First-principles data

Compound & Space group & System & Functional & Result \\
\hline
PtPdSiGe & Pc & 2 + 2 superlattice & PBE & average bond length from Si to its 8 closest atoms 2.627 Å; average bond length from Ge to its 8 closest atoms 2.712 Å \\
NiPtSe$_{2}$ & - & 2D form, bilayer, one layer rotated by 180°, Se directly above Ni & PBE+D3(BJ) & density of electronic states g(E) within roughly 0.2 eV on either side of the Fermi level 0.608 states/eV per atom; interlayer binding energy of the bilayer 0.704 J/m² \\